formula, symmetry, theory, volume [Å³ per atom]
tetragonal La2Rh4NiPdB2, #139, MACE-MPA-0 (machine-learned potential), 15.6